We ran optB88-vdW//rev-vdW-DF2 on the reaction H2* → 2 H* on Ru(0001) precovered with 1.9 dmbd per nm² (1.59 nm² cell, dmbd: 2,3-dimethylbutadiene) (remark: the same calculation in rev-vdW-DF2 missed its lab check on clean surfaces' barriers; the clean surface's cell may differ in width) and found that its E_TS(covered) − E_TS(clean), both relative to the gas phase is 0.10 eV.

We ran r2SCAN+rVV10//rev-vdW-DF2 on the bond-breaking step SiH4* → SiH3* + hydrogen adatom on molybdenum (110) with a preadsorbed N(CH3)2 density of 4.5 nm⁻² (slab area 1.12 × 10⁻¹⁴ cm² per cell) (remark: the same calculation in rev-vdW-DF2 missed its lab check on clean surfaces' barriers; the layer rearranges into a higher form than its reference, and a lower one may exist; the clean surface's value is doubtful) and found that its E_TS(covered) − E_TS(clean), both relative to the gas phase is 1.64 eV.

When the surface reaction Rh(acac)3(ads) → Rh(acac)2(ads) + acac(ads) on Rh(111) at an initial Si coverage of 10.2 nm⁻² (1.57 nm² cell, acac: acetylacetonate) is calculated with rev-vdW-DF2 (remark: this method missed its lab check on clean surfaces' barriers; the saddle is mainly another motion than the bond's breaking; the clean surface's value is doubtful), the E_TS(covered) − E_TS(clean), both relative to the gas phase is 0.09 eV.